r2SCAN+rVV10 gives CdInPS [R3m] a ratio of bulk modulus to shear modulus of 2.65, a longitudinal wave velocity of 4.58 km/s, a transverse acoustic velocity of 2.29 km/s, a mean sound velocity vm of 2.57 km/s, a θ_Debye of 261 K and a minimum lattice contribution to the thermal conductivity of 0.59 W m⁻¹ K⁻¹.

r2SCAN meta-GGA gives Co2CrS4 [Imma] a ratio of bulk modulus to shear modulus of 1.87, a longitudinal wave velocity of 6.23 km/s, a transverse acoustic velocity of 3.48 km/s, a mean sound velocity vm of 3.87 km/s, a θ_Debye of 455 K and a minimum lattice contribution to the thermal conductivity of 1.1 W m⁻¹ K⁻¹.

r2SCAN meta-GGA gives V6Ga2P [P-62m] (remark: metallic, and in good metals electrons carry most of the heat) a ratio of bulk modulus to shear modulus of 1.34, a longitudinal wave velocity of 5.91 km/s, a transverse acoustic velocity of 3.61 km/s, a mean sound velocity vm of 3.99 km/s, a θ_Debye of 495 K and a minimum lattice contribution to the thermal conductivity of 1.3 W m⁻¹ K⁻¹.

r2SCAN meta-GGA gives Ca3InGa [Cmcm] (remark: metallic, and in good metals electrons carry most of the heat) a ratio of bulk modulus to shear modulus of 1.62, a longitudinal wave velocity of 4.02 km/s, a transverse acoustic velocity of 2.34 km/s, a mean sound velocity vm of 2.60 km/s, a θ_Debye of 250 K and a minimum lattice contribution to the thermal conductivity of 0.51 W m⁻¹ K⁻¹.

r2SCAN meta-GGA predicts that MnRh3Zn2 [Cmmm] (remark: metallic, and in good metals electrons carry most of the heat) has a ratio of bulk modulus to shear modulus of 2.20, a longitudinal wave velocity of 5.46 km/s, a transverse acoustic velocity of 2.90 km/s, a mean sound velocity vm of 3.24 km/s, a θ_Debye of 406 K and a minimum lattice contribution to the thermal conductivity of 1.1 W m⁻¹ K⁻¹.

r2SCAN meta-GGA predicts that YIr2Zn4 [P42/mnm] (remark: metallic, and in good metals electrons carry most of the heat) has a ratio of bulk modulus to shear modulus of 6.26, a longitudinal wave velocity of 3.81 km/s, a transverse acoustic velocity of 1.38 km/s, a mean sound velocity vm of 1.57 km/s, a θ_Debye of 184 K and a minimum lattice contribution to the thermal conductivity of 0.57 W m⁻¹ K⁻¹.

r2SCAN+rVV10 predicts that Ag2WSe4 [I-42m] has a ratio of bulk modulus to shear modulus of 1.71, a longitudinal wave velocity of 2.61 km/s, a transverse acoustic velocity of 1.49 km/s, a mean sound velocity vm of 1.66 km/s, a θ_Debye of 166 K and a minimum lattice contribution to the thermal conductivity of 0.35 W m⁻¹ K⁻¹.

r2SCAN meta-GGA predicts that Mn2NbGa [Fm-3m] (remark: metallic, and in good metals electrons carry most of the heat) has a ratio of bulk modulus to shear modulus of 2.00, a longitudinal wave velocity of 5.01 km/s, a transverse acoustic velocity of 2.74 km/s, a mean sound velocity vm of 3.06 km/s, a θ_Debye of 369 K and a minimum lattice contribution to the thermal conductivity of 0.96 W m⁻¹ K⁻¹.

r2SCAN meta-GGA gives Mg6Rh5Pd [Cmmm] (remark: metallic, and in good metals electrons carry most of the heat) a ratio of bulk modulus to shear modulus of 1.95, a longitudinal wave velocity of 5.42 km/s, a transverse acoustic velocity of 2.99 km/s, a mean sound velocity vm of 3.33 km/s, a θ_Debye of 403 K and a minimum lattice contribution to the thermal conductivity of 1.0 W m⁻¹ K⁻¹.

r2SCAN meta-GGA predicts that TiPd5Zn4 [P4/mmm] (remark: metallic, and in good metals electrons carry most of the heat) has a ratio of bulk modulus to shear modulus of 2.73, a longitudinal wave velocity of 4.96 km/s, a transverse acoustic velocity of 2.46 km/s, a mean sound velocity vm of 2.76 km/s, a θ_Debye of 339 K and a minimum lattice contribution to the thermal conductivity of 0.94 W m⁻¹ K⁻¹.

r2SCAN+U gives Ba3Ta2VO9 [P-3m1] a ratio of bulk modulus to shear modulus of 1.54, a longitudinal wave velocity of 5.97 km/s, a transverse acoustic velocity of 3.52 km/s, a mean sound velocity vm of 3.90 km/s, a θ_Debye of 485 K and a minimum lattice contribution to the thermal conductivity of 1.3 W m⁻¹ K⁻¹.

r2SCAN meta-GGA gives Ag3VS4 [Pmn21] a ratio of bulk modulus to shear modulus of 5.43, a longitudinal wave velocity of 3.90 km/s, a transverse acoustic velocity of 1.50 km/s, a mean sound velocity vm of 1.70 km/s, a θ_Debye of 180 K and a minimum lattice contribution to the thermal conductivity of 0.49 W m⁻¹ K⁻¹.

r2SCAN meta-GGA gives MgAl2O4 [R3m] a ratio of bulk modulus to shear modulus of 1.81, a longitudinal wave velocity of 9.83 km/s, a transverse acoustic velocity of 5.54 km/s, a mean sound velocity vm of 6.16 km/s, a θ_Debye of 869 K and a minimum lattice contribution to the thermal conductivity of 2.6 W m⁻¹ K⁻¹. In experiments on MgAl2O4 (Fd-3m), the longitudinal speed of sound is 9.95 km/s (300 K, isotropic average from single-crystal moduli). In experiments on MgAl2O4 (spinel, Fd-3m), the transverse speed of sound is 5.494 km/s (single crystal, 298 K, Hill average from single-crystal elastic constants) and the Debye temperature is 861.4 K (single crystal, 298 K, from elastic constants, Hill average from single-crystal elastic constants).

r2SCAN meta-GGA gives PdPtZn2 [P4/mmm] (remark: metallic, and in good metals electrons carry most of the heat) a ratio of bulk modulus to shear modulus of 2.63, a longitudinal wave velocity of 4.59 km/s, a transverse acoustic velocity of 2.31 km/s, a mean sound velocity vm of 2.59 km/s, a θ_Debye of 320 K and a minimum lattice contribution to the thermal conductivity of 0.88 W m⁻¹ K⁻¹.

r2SCAN meta-GGA gives TaNb2W [F-43m] (remark: metallic, and in good metals electrons carry most of the heat) a ratio of bulk modulus to shear modulus of 4.19, a longitudinal wave velocity of 4.64 km/s, a transverse acoustic velocity of 1.97 km/s, a mean sound velocity vm of 2.23 km/s, a θ_Debye of 257 K and a minimum lattice contribution to the thermal conductivity of 0.71 W m⁻¹ K⁻¹.

r2SCAN meta-GGA gives TaNi9Si2 [P4/mmm] (remark: metallic, and in good metals electrons carry most of the heat) a ratio of bulk modulus to shear modulus of 2.14, a longitudinal wave velocity of 6.33 km/s, a transverse acoustic velocity of 3.39 km/s, a mean sound velocity vm of 3.79 km/s, a θ_Debye of 508 K and a minimum lattice contribution to the thermal conductivity of 1.5 W m⁻¹ K⁻¹.

r2SCAN meta-GGA gives Ta3Cr3N [Fd-3m] (remark: metallic, and in good metals electrons carry most of the heat) a ratio of bulk modulus to shear modulus of 1.82, a longitudinal wave velocity of 5.90 km/s, a transverse acoustic velocity of 3.33 km/s, a mean sound velocity vm of 3.70 km/s, a θ_Debye of 465 K and a minimum lattice contribution to the thermal conductivity of 1.2 W m⁻¹ K⁻¹.

r2SCAN meta-GGA predicts that MnPd6Ag [P4/mmm] (remark: metallic, and in good metals electrons carry most of the heat) has a ratio of bulk modulus to shear modulus of 3.25, a longitudinal wave velocity of 4.54 km/s, a transverse acoustic velocity of 2.12 km/s, a mean sound velocity vm of 2.39 km/s, a θ_Debye of 287 K and a minimum lattice contribution to the thermal conductivity of 0.80 W m⁻¹ K⁻¹.

r2SCAN meta-GGA predicts that ErBi2O4Br [P4/mmm] has a ratio of bulk modulus to shear modulus of 1.77, a longitudinal wave velocity of 3.91 km/s, a transverse acoustic velocity of 2.22 km/s, a mean sound velocity vm of 2.47 km/s, a θ_Debye of 285 K and a minimum lattice contribution to the thermal conductivity of 0.70 W m⁻¹ K⁻¹.

r2SCAN+U predicts that Sr8Cr3RuO16 [I422] has a ratio of bulk modulus to shear modulus of 1.69, a longitudinal wave velocity of 6.68 km/s, a transverse acoustic velocity of 3.84 km/s, a mean sound velocity vm of 4.26 km/s, a θ_Debye of 537 K and a minimum lattice contribution to the thermal conductivity of 1.4 W m⁻¹ K⁻¹.

r2SCAN+rVV10 predicts that Ba2MnGaTe5 [Cmc21] (remark: metallic, and in good metals electrons carry most of the heat) has a ratio of bulk modulus to shear modulus of 2.07, a longitudinal wave velocity of 2.91 km/s, a transverse acoustic velocity of 1.58 km/s, a mean sound velocity vm of 1.76 km/s, a θ_Debye of 162 K and a minimum lattice contribution to the thermal conductivity of 0.32 W m⁻¹ K⁻¹.

r2SCAN meta-GGA gives Sc8PTe4Se3 [R-3m] (remark: metallic, and in good metals electrons carry most of the heat) a ratio of bulk modulus to shear modulus of 1.75, a longitudinal wave velocity of 5.09 km/s, a transverse acoustic velocity of 2.90 km/s, a mean sound velocity vm of 3.22 km/s, a θ_Debye of 339 K and a minimum lattice contribution to the thermal conductivity of 0.76 W m⁻¹ K⁻¹.

r2SCAN meta-GGA predicts that BaHfF6 [Cmme] has a ratio of bulk modulus to shear modulus of 2.36, a longitudinal wave velocity of 4.19 km/s, a transverse acoustic velocity of 2.18 km/s, a mean sound velocity vm of 2.44 km/s, a θ_Debye of 296 K and a minimum lattice contribution to the thermal conductivity of 0.79 W m⁻¹ K⁻¹.

r2SCAN meta-GGA gives MnPd9Cu2 [P4/mmm] (remark: metallic, and in good metals electrons carry most of the heat) a ratio of bulk modulus to shear modulus of 3.18, a longitudinal wave velocity of 4.72 km/s, a transverse acoustic velocity of 2.22 km/s, a mean sound velocity vm of 2.50 km/s, a θ_Debye of 306 K and a minimum lattice contribution to the thermal conductivity of 0.86 W m⁻¹ K⁻¹.

r2SCAN+rVV10 predicts that Ba5Ga4Se10 [Fmm2] has a ratio of bulk modulus to shear modulus of 1.64, a longitudinal wave velocity of 3.56 km/s, a transverse acoustic velocity of 2.07 km/s, a mean sound velocity vm of 2.29 km/s, a θ_Debye of 224 K and a minimum lattice contribution to the thermal conductivity of 0.46 W m⁻¹ K⁻¹.

r2SCAN meta-GGA gives Y5ZrRu6 [Immm] (remark: metallic, and in good metals electrons carry most of the heat) a ratio of bulk modulus to shear modulus of 2.31, a longitudinal wave velocity of 4.96 km/s, a transverse acoustic velocity of 2.60 km/s, a mean sound velocity vm of 2.91 km/s, a θ_Debye of 324 K and a minimum lattice contribution to the thermal conductivity of 0.79 W m⁻¹ K⁻¹.

r2SCAN meta-GGA predicts that LaCuMg2S4 [Cmcm] has a ratio of bulk modulus to shear modulus of 2.16, a longitudinal wave velocity of 5.63 km/s, a transverse acoustic velocity of 3.01 km/s, a mean sound velocity vm of 3.36 km/s, a θ_Debye of 373 K and a minimum lattice contribution to the thermal conductivity of 0.90 W m⁻¹ K⁻¹.

r2SCAN meta-GGA predicts that SrTeO3 [P21/c] has a ratio of bulk modulus to shear modulus of 1.69, a longitudinal wave velocity of 4.10 km/s, a transverse acoustic velocity of 2.35 km/s, a mean sound velocity vm of 2.61 km/s, a θ_Debye of 302 K and a minimum lattice contribution to the thermal conductivity of 0.74 W m⁻¹ K⁻¹.

r2SCAN meta-GGA predicts that MnNi2Cu [P4/mmm] (remark: metallic, and in good metals electrons carry most of the heat) has a ratio of bulk modulus to shear modulus of 2.18, a longitudinal wave velocity of 5.72 km/s, a transverse acoustic velocity of 3.05 km/s, a mean sound velocity vm of 3.41 km/s, a θ_Debye of 450 K and a minimum lattice contribution to the thermal conductivity of 1.3 W m⁻¹ K⁻¹.

r2SCAN meta-GGA predicts that Sc3Ag2Ga [P4/mmm] (remark: metallic, and in good metals electrons carry most of the heat) has a ratio of bulk modulus to shear modulus of 2.31, a longitudinal wave velocity of 4.83 km/s, a transverse acoustic velocity of 2.53 km/s, a mean sound velocity vm of 2.83 km/s, a θ_Debye of 313 K and a minimum lattice contribution to the thermal conductivity of 0.76 W m⁻¹ K⁻¹.

r2SCAN meta-GGA gives Ba2Zn3Ga4Al [P-4m2] (remark: metallic, and in good metals electrons carry most of the heat) a ratio of bulk modulus to shear modulus of 1.48, a longitudinal wave velocity of 4.19 km/s, a transverse acoustic velocity of 2.50 km/s, a mean sound velocity vm of 2.76 km/s, a θ_Debye of 294 K and a minimum lattice contribution to the thermal conductivity of 0.65 W m⁻¹ K⁻¹.

r2SCAN meta-GGA gives MgB9N [R-3m] a ratio of bulk modulus to shear modulus of 1.21, a longitudinal wave velocity of 13.2 km/s, a transverse acoustic velocity of 8.30 km/s, a mean sound velocity vm of 9.14 km/s, a θ_Debye of 1368 K and a minimum lattice contribution to the thermal conductivity of 4.2 W m⁻¹ K⁻¹.